Calculated properties

We ran DFT-r2SCAN on orthorhombic PbCdSn2TeSe3 in Pmm2 and found that its energy relative to the Pmmm order is 2.847 meV/atom.